Computed values

Crystal & Symmetry & Case & Theory & Remark & Result \\
\hline
Al5Mo & R-3c & Al vacancy, site of multiplicity 18 and symmetry .2 & r²SCAN + dilute-defect thermodynamics with r²SCAN vibrations & this method missed its lab check on diffusion in compounds & lg c$_d$ at thermal equilibrium, 400 °C, stoichiometric material, c$_d$ per lattice site -6.5; log10 of the equilibrium defect site fraction (per lattice site) at 400 °C, 0.2 at.% Al excess -7.3; log10 of the equilibrium defect site fraction (per lattice site) at 400 °C, 0.2 at.% Mo excess -4.3 \\
amorphous InGaZnO4 & - & O atom (neighbours Ga at 1.84 Å (which has 3 O), Zn at 1.97 Å (4 O), In at 2.15 Å (4 O); 2.6 Å from the defect) at an O vacancy holding one H (charge 0; as H on metal; the missing O was bonded to 1 Ga and 2 Zn; nearest metals Ga at 1.7 Å, Zn at 2.1 Å, In at 2.6 Å, Zn at 3.0 Å and Zn at 3.4 Å) & LAK on r²SCAN geometries & a learned potential made the glass; this form is never the stable one in HSE06 & N$_s$↑ − N$_s$↓ in the atom's PAW sphere 0.008 electrons; α minus β p-electron population in the atom's PAW sphere 0.089 electrons \\
freestanding (011)-oriented HfO$_2$ thin film 8 cation layers thick, cut from the ferroelectric orthorhombic Pca2_1 phase & - & polar along c, added Cl⁻/H⁺ ion pairs at 1 per 37 Å² cell, anion on the positive face and cation on the negative & r²SCAN+rVV10 & not checked against measurements & surface energy γ (mean of both faces, relative to the crystal and free HCl at 0 K) 1.39 J m-2; formation energy relative to monoclinic P21/c bulk and gas-phase HCl at 0 K 446.4 meV per cation; ΔE$_{bulk}$ of the parent phase relative to the m-phase (P21/c) 44.8 meV per cation \\
gaseous GeMeBr & - & name: bromo(methyl)germanium & binary-encounter-Bethe (BEB) theory on Hartree-Fock orbitals with an ωB97M-V threshold & not checked against measurements & σ$_{ion}$ (total, electron impact, 70 eV) 10.8 Å²; σ$_{ion}$ (total, electron impact, 100 eV) 10.0 Å²; σ$_{ion}$ (total, electron impact, 200 eV) 7.45 Å²; σ$_{ion}$ (total, electron impact, 500 eV) 4.15 Å²; σ$_{ion}$ (total, electron impact, 1000 eV) 2.47 Å² \\
S-doped Σ27(115)[1$\bar{1}$0] STGB in fcc Cu & - & one impurity atom per 1.00 nm² & RPBE & the same calculation in r2SCAN missed its lab check & segregation energy at the most stable site, relative to a substitutional site in bulk Cu (negative = favorable segregation) -0.27 eV \\
amorphous SiO2 with 4.1 OH per nm², carrying the product of O-H* + Mo(C6H6)2 → O-Mo(C6H6)(C6H6·H)* & - & reaction Mo(C6H6)(C6H6·H)* + H2 → MoH(C6H6)(C6H6·H)* + H* (with that H on an atom that held the fragment, and then MoC12H14 leaves to the gas), 1.45 nm² periodic slab, gas held at 10 Pa & transition-state theory on r²SCAN+rVV10 & not checked against measurements; a lower path may exist; an upper limit; one patch of a glass that a learned potential made; the precursor's own reaction is doubtful; the slab has a lower form; with estimated vibrations & base-10 logarithm of the per-site net rate in s⁻¹ at 150 °C, assuming no competing reactions -5.4; base-10 logarithm of the per-site net rate in s⁻¹ at 250 °C, assuming no competing reactions -3.1; base-10 logarithm of the per-site net rate in s⁻¹ at 350 °C, assuming no competing reactions -1.9; base-10 logarithm of the per-site net rate in s⁻¹ at 450 °C, assuming no competing reactions -1.2 \\
free pair of neutral calcium and palladium atoms & - & lowest state found, V(r)/(Z_1Z_2e²/4πε_0r) & scalar-relativistic r²SCAN & not checked against measurements & screening function of the repulsive pair potential at 0.6 Å 0.0421; screening function of the repulsive pair potential at 0.7 Å 0.0284; screening function of the repulsive pair potential at 0.8 Å 0.0187; screening function of the repulsive pair potential at 0.9 Å 0.0126; screening function of the repulsive pair potential at 1 Å 0.00858; screening function of the repulsive pair potential at 1.1 Å 0.00589 \\
clean Ru(0001) surface & - & inhibitor layer of acetone (bound by acetone → C3H5O* + ½ H2), cell footprint 1.57 nm² & rev-vdW-DF2//r²SCAN+rVV10 & r2SCAN+rVV10 missed its lab check on layers' densities and losses & ΔE per molecule added, θ = 4.4 → 5.1 nm⁻² -0.04 eV \\